DFT results

At the DFT-PBEsol level, a (100) superlattice of rutile TiO2 and HfO2 (2 and 1 cation planes in turn, stress-free, space group Pnn2, the ideal rutile cell's axes) (remark: not checked against measurements; the rutile cell can't hold a distortion that may lower it) shows an a-axis lattice constant of 4.666 Å, a unit-cell dimension b of 4.664 Å, a c-axis lattice constant of 3.070 Å and a volume per f.u. of 33.40 Å^3. According to DFT-r2SCAN, hexagonal WC [No. 187] (remark: not checked against measurements) has a contribution of closed electron sheets to the total Fermi surface area of 33 % and a closed hole pocket share of the Fermi surface area of 67 %. At the PBEsol ΔSCF on r²SCAN geometries level, N<sub>O</sub>–F<sub>O</sub> in wurtzite ZnO (charge 0, atom: Zn with 1 N at 1.88 Å, 2 O at 1.96 Å and 1 F at 2.32 Å, 1.9 Å from the defect) (remark: such values missed their lab check, which had only other elements) shows a change in zinc 2p binding energy from its perfect-crystal value of 0.00 eV. According to DFT-r2SCAN, an In atom (bonded to 5 O at 2.07 to 2.22 Å) in amorphous InGaZnO4 (defect-free, quenched sample 4) (remark: such values missed their lab check, which had only other elements; a learned potential made the glass; the sign means little, as η is near 1) has a C_Q (e²qQ/h) of ¹¹⁵In of 250 MHz and an EFG asymmetry parameter η of 0.95. At the ωB97X-D3(BJ) level, gaseous FeCl2(CO)3⁺ (sextet, cation of: tricarbonyldichloroiron) (remark: a ground state's spin is unsure) shows a lowest CO ligand spin population (Hirshfeld) of 0.06 and a highest Hirshfeld spin population on one carbonyl ligand of 0.07. According to ωB97M(2)//PBE0-D3(BJ), the gas-phase reaction IrCp(CO)(thf) → IrCp(thf) + CO (thf: tetrahydrofuran) (remark: not checked against measurements) has a bond dissociation enthalpy, ΔH_298 of 287.0 kJ mol⁻¹. At the harmonic transition-state theory on optB88-vdW//rev-vdW-DF2 level, the elementary step cyclo[C(CH<sub>2</sub>CH<sub>3</sub>)CH<sub>2</sub>CH<sub>2</sub>CH<sub>2</sub>CH<sub>2</sub>]* → cyclo[C(CH<sub>2</sub>CH<sub>3</sub>)CH<sub>2</sub>CH<sub>2</sub>CH<sub>2</sub>CH]* + H* over Si-terminated IrSi(011) (lattice parameters b < a < c) (remark: the same calculation in rev-vdW-DF2 missed its lab check on barriers) shows a log10 of the forward rate coefficient in s⁻¹ at 200 °C of 3.4, a log10 of the forward rate coefficient in s⁻¹ at 300 °C of 5.1, a log10 of the forward rate coefficient in s⁻¹ at 400 °C of 6.3 and a log10 k<sub>b</sub> (s⁻¹ per site, unit coverages) at 300 °C of 7.9. At the DFT (LDA) level, ZnO, layered hexagonal, buckling suppressed by constraint, Be dopant on 25% of cation sites (stress-free, one quasi-random Zn36Be12O48 cell) (remark: not checked against measurements) shows an a-axis lattice constant of 3.181 Å and a c-axis lattice parameter of 4.564 Å. At the r²SCAN+rVV10 level, Ti-alloyed polar Pca2₁ Hf<sub>0.5</sub>Zr<sub>0.5</sub>O<sub>2</sub> with Ti on 6.25% of cation sites ((111) film at -1% biaxial strain, one quasi-random Hf15Zr15Ti2O64 cell) (remark: not checked against measurements) shows a mean static dielectric constant at fixed strain of 23.9, a low-frequency dielectric constant along the growth direction at constant strain of 24.7, a direction-averaged optical permittivity of 5.03, a static dielectric constant along the long a axis at fixed strain of 21.0, an ε<sub>22</sub>^S (static) of 25.9 and a static dielectric constant along the polar c axis at fixed strain of 25.0. At the PBE0-D3(BJ)//ωB97X-D3(BJ) level, gaseous CoS⁺ (quintet, cation of: cobalt monosulfide) (remark: the triplet is spin-contaminated, so the true gap may differ much) shows a triplet–quintet electronic energy gap, E(triplet) − E(quintet) of 0.37 eV. According to rev-vdW-DF2, the band of the bend of GeH bonded to three Ge (2 modes per cell) at the reacting site before the step Ge-H* + SiMe3(NMe2) → Ge-NMe2* + SiHMe3 on hydrogen-terminated germanium (100)-(2×1) with one hydrogen atom at each end of every dimer (1.3 nm² cell) has an intensity-weighted ⟨ν̃_harm⟩ of 516 cm-1. According to CCSD(T)//PBE0-D3(BJ), the gas-phase reaction AlMe2Cl(PH3) → AlMe2Cl + PH3 has a bond dissociation enthalpy, ΔH_298 of 47.0 kJ mol⁻¹.